[r²SCAN+rVV10] Sr(OH)2 (space group P-3m1): E_exf per unit area = 23.7 meV/Å^2
[r²SCAN] double perovskite Ca2ScNbO6: density = 4.28 g/cm3, formation energy with respect to competing phases = -25 meV atom⁻¹, crystal binding energy relative to isolated atoms = 6.59 eV/atom
[r²SCAN+rVV10] Li2MnBr6 (space group R-3): density = 4.15 g/cm3, formation energy with respect to competing phases = -16 meV atom⁻¹, crystal binding energy relative to isolated atoms = 2.93 eV/atom
[r²SCAN+rVV10] TlSnSbSe3 (space group P63): net spin moment = 0.00 μB/atom